Computed values

Al5P3AsSb (space group R3m); DFT (PBEsol); minimum optical phonon frequency ω_min at the Γ point (imaginary modes negative): 45.65 cm^-1; κL perpendicular to c at 300 K: 28.95 W/(m·K)